Computed values

Compound, System, Theory, Remark, Integrated s spin density within the atom's PAW sphere [electrons], l = 1 projected spin population in the atom's PAW augmentation sphere [electrons], d-orbital spin population in the atom's PAW sphere [electrons]
low-density amorphous structure of InGaZnO4 at 4.75 grams per cubic centimetre, "Ga atom (neighbours O at 1.83, 1.85 and 1.89 Å; nearest metal Ga at 2.90 Å; 1.66 Å from the defect) with the most spin in its sphere at an O vacancy (charge +1; the missing O was bonded to 2 Ga and 1 Zn; nearest metals Ga at 1.7 Å, Ga at 1.9 Å, Zn at 2.3 Å, Ga at 3.6 Å and In at 3.8 Å)", DFT-r2SCAN, a learned potential made the glass; this form is never the stable one in HSE06, 0.053, 0.065, 0.015